Calculated properties

Q: What does r2SCAN give for LiNaBr2 (Pmc21, no. 26)?
A: The magnetic moment per atom is 0.00 μ_B/atom.

Task: estimate the r²SCAN with independent particles and HSE06's gap, where absorption reaches 1 per μm result for Ag3KO2 (Fd-3m, no. 227).
Answer: photon energy at which the absorption coefficient reaches 1 μm⁻¹ 1.57 eV

Task: estimate the r2SCAN result for SrCuSi (P63/mmc).
Answer: lowest plasma frequency ωp along any direction 1.03 eV, max. eigenvalue of the ωp tensor 5.93 eV, RMS Fermi velocity vF,rms 5.62 10⁵ m/s, ρλ product 14.9 10⁻¹⁶ Ω m², resistivity times electron mean free path along the axis where the product is smallest 10.3 10⁻¹⁶ Ω m² and resistivity times electron mean free path along the axis where the product is largest 151.2 10⁻¹⁶ Ω m²

Task: estimate the r2SCAN result for NbNi2BO6 (Pnma, no. 62).
Answer: maximum atomic magnetic moment μ_max 1.63 μ_B, μ0M 0.00 T and E(lowest non-FM order) − E(FM) -3 meV per magnetic atom

Q: What does r2SCAN give for Nb3K4SbO12 (R3m, no. 160)?
A: The high-frequency dielectric constant is 4.75, the lowest Γ-point optical vibrational wavenumber is 127 1/cm, the maximum phonon frequency ω_max at Γ (with NAC) is 880 1/cm and the mean wavenumber of the polar vibrational modes is 216 1/cm.

Q: What does r2SCAN give for BeLuF5 (Pnma, no. 62)?
A: The V/N is 17.6 Å3/atom.

Q: What does r2SCAN give for HgTl2GeS4 (I-42m, no. 121)?
A: The calculated VBM–CBM gap is 1.37 eV.

Task: estimate the r2SCAN result for BaPbC2O6 (Pm, no. 6).
Answer: formation energy from the elements -1.95 eV/atom